First-principles data

Crystal; Case; Theory; Remark; Result
hydroxylated wurtzite ZnO(0001) surface with 5.6 OH per nm² in bridge sites; "surface Zn atom (bonded to 3 O, and to N of the adsorbate; 1.1 Å below the adsorbate-free surface's top heavy atom) beside the adsorbed product of the step O-H* + Ga(NMe2)3 → O-Ga(NMe2)2* + HNMe2, adsorbate coverage of 0.92 per nm²"; r2SCAN ΔSCF on r2SCAN+rVV10 geometries; "its lab check passed, but had no case like this; the slab has an unscreened polarization field; the slab's own field lowers the top's lines by roughly 0.2 eV against the substrate's; the product may have lower forms; less sure, as electrons probably drifted into a level that the hole pulls down"; Zn 2p3/2 CLS relative to the substrate component 0.24 eV
non-crystalline InGaZnO4 carrying 6.9 OH per nm² of surface; Zn atom (bonded to 3 O of the surface) of the adsorbed product of the step O-H* + O-ZnEt* → (O)2Zn* + C2H6 (earlier: ZnEt2 binds at O-H and loses Et as C2H6), adsorbate coverage of 0.86 per nm²; HSE06 ΔSCF on r2SCAN+rVV10 geometries; "not checked against measurements; one small patch, and a learned potential made the glass; the surface is metastable, as it has a lower form; the product may have lower forms"; ΔE_B(Zn 2p3/2) relative to Zn bonded to 2 C in gas-phase DEZ -0.95 eV